- elementary step CH2C* → CHC* + H* on O-covered Ir(111) with 7.8 preadsorbed O atoms per nm², in-plane cell area 1.03 nm²: optB88-vdW//rev-vdW-DF2 (remark: not checked against measurements) reaction energy (each species adsorbed separately) 1.35 eV
- ferroelectric lithium niobate, Na_i, using elemental reference phases for the atomic chemical potentials: rev-vdW-DF2 with HSE06 band edges (remark: a lower state may be missing; the guest may have taken a host atom's site; not checked against measurements) formation energy with Fermi level in mid gap -1.45 eV, most stable charge with Fermi level in mid gap 1 e
- unsupported 12-cation-layer (001) slab cleaved from ferroelectric o-ZrO2 (Pca21), polar c axis, F⁻ adsorption on the positive face and F-for-O substitution on the negative face, 1 of each per 27 Å² surface cell: one-shot HSE06 on r²SCAN+rVV10 orbitals and geometries (remark: this method missed its lab check; the k-mesh can miss a band edge) ionisation energy (from the bulk band edge, polarization's positive face) 7.48 eV, ionisation energy (from the bulk band edge, polarization's negative face) 8.11 eV
- amorphous phase of In-Ga-Zn-O with 1:2:1 cation stoichiometry, Ga atom (neighbours O at 1.88, 1.88, 1.92, 2.07 and 2.21 Å; nearest metal In at 3.17 Å; 2.52 Å from the defect) at interstitial H (charge 0; as H on metal; nearest metals Zn at 1.7 Å, Ga at 2.5 Å, Ga at 2.8 Å, Ga at 2.9 Å and In at 2.9 Å): HSE06 on r²SCAN geometries (remark: a learned potential made the glass; this form is never the stable one in HSE06) net s spin on the atom (in its PAW sphere) -0.002 electrons, net p spin on the atom (in its PAW sphere) -0.002 electrons, net d spin on the atom (in its PAW sphere) 0.000 electrons
- product complex of the gas-phase reaction Ti(N(CH3)2)4 + Si(NH2)4 → Ti(NHSi(NH2)3)(N(CH3)2)3 + HN(CH3)2, singlet; second reactant: a molecular model of an amino group; surface modeled: silicon nitride: ωB97X-D3(BJ) H-N distance (bond that the reaction forms) 1.02 Å, H-N Mayer bond order (bond that the reaction forms) 0.92
- GaN (gallium nitride), Cu_Ga, charge -1, spin 1/2, about Cs symmetry, nucleus: Cu with 4 N at 1.96 to 2.05 Å, part of the defect and with the most spin: r²SCAN on HSE06 geometries (remark: not checked against measurements) quadrupole coupling eQVzz/h of ⁶³Cu -127 MHz
- gaseous TaCl2(OEt), name: dichloro(ethoxo)tantalum: ωB97M-V//ωB97X-D3(BJ) (remark: spin-contaminated) ground-state spin multiplicity 1
- gaseous TiCl(OH), name: chloro(hydroxo)titanium: ωB97M-V without VV10//ωB97X-D3(BJ) (remark: not checked against measurements) mean static electronic polarizability 8.94 Å³
- the reaction Nb(CH3)3Cl2* → Nb(CH2)(CH3)2Cl2* + H* on Si-terminated NbSi2(10-12): harmonic transition-state theory on r²SCAN+rVV10//rev-vdW-DF2 (remark: the same calculation in rev-vdW-DF2 missed its lab check on barriers; a bond is so stretched that an adsorbate may be little more than its pieces; the barrier may be too low, as DFT didn't follow the whole path) log10 of the backward rate constant in s⁻¹ (300 °C, per site at unit coverages) -0.8
- bare tungsten(110), reaction HfCp2Me2 → Hf(C5H5)2Me* + Me* (HfCp2Me2 = bis(cyclopentadienyl)dimethylhafnium) at a full inhibitor layer of butanal (bound by butanal → C4H7O* + ½ H2; 4.0 per nm²), surface cell area 1.48 nm², p = 10 Pa: transition-state theory on optB88-vdW//r²SCAN+rVV10 (remark: not checked against measurements; a product has no bond to the surface, and might desorb; from a constrained structure, not a true saddle; other bonds change too; the inhibitors move aside, over an unknown barrier; the top may be a constrained point on the way into the layer; with estimated vibrations) log10 of the reverse rate constant in s⁻¹ (250 °C) -1.1
- cluster of 5 Co atoms on the bare monoclinic HfO2(-111) surface: r²SCAN+rVV10 (remark: this method missed its lab check; reactions weren't searched for, so a lower one may exist) energy of a form that breaks surface bonds, relative to the lowest intact form -0.01 eV
- MgO (magnesium oxide), Ga_Mg, net charge +1 per defect, number density 1 x 10^20/cm^3, scattering by free charge carriers excluded: r²SCAN + T-matrix and Boltzmann transport (remark: this method missed its lab check on dopants that give free carriers; the defect's scattering is probably a little low) lattice thermal conductivity at 200 K 65.8 W/(m K), lattice thermal conductivity at 400 K 33.3 W/(m K), lattice thermal conductivity at 600 K 21.6 W/(m K)
- H3PO4-aided aqueous reaction of water with the SiO2 model cluster Si(OSiH3)(OH)F-OSiH3 that breaks the Si–O bond, with 3 extra explicit water molecules and 1 M etchant, via an associative route: ωB97M-V/SMD//B3LYP-D4 (remark: this method missed its lab check; the change with temperature is unreliable) Gibbs energy barrier at 80 °C (largest rise from the reactants or any minimum reached first) 76.8 kJ/mol, log10 of the Eyring rate per bond in s⁻¹ (80 °C, 1 mol/L of etchant) 1.5, Gibbs energy barrier at 160 °C (largest rise from the reactants or any minimum reached first) 94.7 kJ/mol, log10 of the Eyring rate per bond in s⁻¹ (160 °C, 1 mol/L of etchant) 1.5
- perovskite SrTiO3, (110) film clamped to the lattice of SrMoO3, space group P1: r²SCAN+rVV10 (remark: not checked against measurements; its symmetry isn't settled) calculated band gap 2.53 eV
- AlN (aluminum nitride), Mn_Al, charge state 0, 4 unpaired spins, defect concentration 1e20 cm⁻³: PBEsol (partly with r²SCAN force constants) + T-matrix and Boltzmann transport (remark: the same calculation in r2SCAN missed its lab check; leaves out scattering by the defect's spin or reorientation; sensitive to a small gap between the defect's levels) mean phonon-defect scattering rate from the force-constant change alone (2 THz) 2.0 ns⁻¹, mean phonon-defect scattering rate from the force-constant change alone (3 THz) 12 ns⁻¹, mean phonon-defect scattering rate from the force-constant change alone (4 THz) 51 ns⁻¹, mean phonon-defect scattering rate from the force-constant change alone (6 THz) 140 ns⁻¹, mean phonon-defect scattering rate from the force-constant change alone (8 THz) 80 ns⁻¹, mean phonon-defect scattering rate from the force-constant change alone (12 THz) 49 ns⁻¹
- Zn-site-doped ZnO (P63mc, [In]/([In]+[Zn]) = 6.25%, N_In = 2.6×10²¹ cm⁻³), regularly spaced neutral dopants, constrained to the pristine r2SCAN cell, no SO coupling: LAK on r²SCAN geometries (remark: the same calculation in HSE06 missed its lab check; the Fermi level is uncertain) Fermi level above the valence band edge 2.849 eV, rise of the absorption edge 1.612 eV
- one Sb atom on free-standing nanoporous graphene with a F-terminated one-ring pore (6 C atoms removed, 6 rim atoms each bonded to one F): rev-vdW-DF2 on r²SCAN+rVV10 geometries (remark: not checked against measurements; a trap on the path costs more to leave; the highest hop lies on one face, not in the crossing; assumes that the spin changes freely) barrier to pass through the sheet from where it lands 1.30 eV
- (0001)-oriented β-Si3N4 with 6.0 NH2 and 6.0 NH surface species per nm², band of the N-H stretch of hydrogen-bonded NH2 bonded to two Si (the higher in wavenumber of 2 such; one mode per cell) at the reacting site before the step N-MoF5* + N2H4 → N-MoF4(NHNH2)* + HF (earlier: MoF6 binds at N-H and loses F as HF; one surface proton had also moved), in-plane cell area of 1.5 nm²: PBEsol mean length of the stretching bonds 1.068 Å
- bare Cu(111), O atom (in O2S; bonded to S, and to Cu of the surface; one of 2 alike) of reacted SO2Cl2 (split into O2S (on Cu) and 2 × Cl (on Cu)), coverage 1.14 per nm²: PBEsol ΔSCF on r²SCAN+rVV10 geometries (remark: its lab check passed, but had no case like this; other products may be lower) core-level O 1s binding energy (from the Fermi level, calibrated to one measured line) 530.95 eV
- gas-phase ion-pair formation e⁻ + HfCl3(OtBu) → HfCl3⁻ + OtBu⁺ (rearranged) + e⁻: PBE0-D3(BJ)//ωB97X-D3(BJ) (remark: not checked against measurements) thermochemical threshold energy at 0 K 10.08 eV
- intact Al–O bond near the amorphous Al2O3/amorphous In3GaZn2O8 interface, 0.0 Å into the amorphous Al2O3 from interface 1, total charge 0, reaction: among the atoms of Al-O + HF, a step that breaks Zn-O, Zn-O, O-H, O-Al and Al-O and forms Ga-O, Zn-O, Zn-O, Zn-O, O-H and Al-O: r2SCAN (remark: one path at one site in one model; a more direct path may be much lower; may include a change elsewhere in the stack; only H's modes are counted; not checked against measurements) zero-point correction to the forward barrier (with hydrogen) -0.125 eV, zero-point correction to the forward barrier (with deuterium) -0.089 eV, zero-point correction to the reverse barrier (with hydrogen) -0.129 eV, zero-point correction to the reverse barrier (with deuterium) -0.092 eV, zero-point correction to the reaction energy (with hydrogen) 0.004 eV, zero-point correction to the reaction energy (with deuterium) 0.003 eV
- loss of one Cl atom from adsorbed MoO2Cl2 to the Mo(110) surface, leaving MoO2Cl* and Cl*, at a chlorine precoverage of 8.0 atoms per nm², in-plane cell area 1.12 nm²: harmonic transition-state theory on optB88-vdW//rev-vdW-DF2 (remark: the same calculation in rev-vdW-DF2 missed its lab check on clean surfaces' barriers; the layer rearranges into a higher form than its reference, and a lower one may exist; may be too fast, as any rise to the separated fragments isn't counted) log10 of the forward rate constant in s⁻¹ (200 °C) 7.9, log10 of the forward rate constant in s⁻¹ (300 °C) 8.7, log10 of the forward rate constant in s⁻¹ (400 °C) 9.3, log10 of the reaction probability per collision from the gas (300 °C, if the layer doesn't block it) 0.0
- reaction Co(iPr-dad)2* → Co(CH3CH(CH3)NCHCNCH(CH3)CH3)(iPr-dad)* + H* on Si-terminated CoSi2(111), iPr-dad: 1,4-diisopropyl-1,4-diazabutadiene: optB88-vdW//rev-vdW-DF2 (remark: the same calculation in rev-vdW-DF2 missed its lab check) activation barrier from the adsorbed reactant 0.92 eV, energy of the transition state relative to the gas-phase reactant -0.78 eV
- bare C54-TiSi2(001), reaction MoOF4 → MoOF3* + F*, 1.57 nm² cell, gas at 10 Pa: transition-state theory on rev-vdW-DF2//r²SCAN+rVV10 (remark: this method missed its lab check on sticking probabilities; a lower, reacted state exists; an upper limit; no saddle was found; the slab has a lower form) log10 of the reaction probability per collision (250 °C) 0.0
- gas-phase reaction Si(SiH3)(NMe2)3 → Si(SiH3)(NMe2)2 + NMe2: a collision-limit estimate on PBE0-D3(BJ) (remark: not checked against measurements) log10 of an upper bound on the high-pressure rate constant in s⁻¹ (200 °C) -19.9, log10 of an upper bound on the high-pressure rate constant in s⁻¹ (300 °C) -12.9, log10 of an upper bound on the high-pressure rate constant in s⁻¹ (400 °C) -8.0
- zinc-blende boron arsenide, H_i–H_i, lowest-energy structure taken separately for each charge: HSE06 (remark: not checked against measurements) lowest principal value of the elastic dipole (positive if it expands the crystal) (charge 0) 6.9 eV, middle principal value of the elastic dipole (positive if it expands the crystal) (charge 0) 6.9 eV, highest principal value of the elastic dipole (positive if it expands the crystal) (charge 0) 17.4 eV
- amorphous SiC:H with a hydrogen content of 42 at.% (simulation cell Si40C44H60), reaction Si-C + H2 → Si-H + H-C of one molecule with one Si-C bond, lowest identified by screening such bonds: PBE0-D3(BJ) on r²SCAN+rVV10 geometries (remark: barely checked against measurements; the glass is a bond-switching model; probably about 0.2 eV too low, to judge by coupled cluster on molecules) transition-state energy (relative to the free gas and the empty glass) 1.79 eV
- reaction ScCpCl* → Sc(Cp)* + Cl* on Sc/Si-terminated ScSi(010) (axes c < a < b): RPBE//rev-vdW-DF2 (remark: the program warned about an electronic state; the top lies below the separated reactants or products) activation barrier from the adsorbed reactant 0.63 eV
- reaction Ta(N(CH3)2)4* → Ta(N(CH3)2)3* + N(CH3)2* on N-terminated ε-TaN(10-11): optB88-vdW//rev-vdW-DF2 (remark: this method puts whole depositions too far uphill) reaction energy (each species adsorbed separately) -1.57 eV
- amorphous phase of In-Ga-Zn-O with 3:1:1 cation stoichiometry, O atom (neighbours In at 2.03 Å (which has 4 O), In at 2.08 Å (4 O), In at 2.16 Å (6 O); 3.47 Å from the defect) at an O vacancy (charge +1; the missing O was bonded to 3 In and 1 Ga; nearest metals Ga at 1.7 Å, In at 2.2 Å, In at 2.5 Å, In at 2.9 Å and In at 3.4 Å): LAK on r²SCAN geometries (remark: a learned potential made the glass; this form is never the stable one in HSE06) net s spin on the atom (in its PAW sphere) 0.006 electrons, net p spin on the atom (in its PAW sphere) 0.066 electrons
- fragmentation of gaseous RhO(OH)2⁺ to Rh(OH)2⁺ and a neutral O atom: ωB97M-V//ωB97X-D3(BJ) (remark: not checked against measurements; unsure, as CCSD(T) disagrees; a ground state's spin is unsure) dissociation energy at 0 K 2.49 eV
- HF2⁻-mediated Si–N bond scission in aqueous solution at a Si(NH2)-NH vertex of the Si4(NH)6 cage (silicon nitride cluster model, H on the other vertices), with 3 extra explicit water molecules and 1 M etchant, via an associative route: PBE0-D3(BJ)/SMD//B3LYP-D4 (remark: this method missed its lab check; the change with temperature is unreliable; ωB97M-V's Si-N barriers are far below those from measured etch rates) log10 of the Eyring rate per bond in s⁻¹ (80 °C, 1 mol/L of etchant) 4.9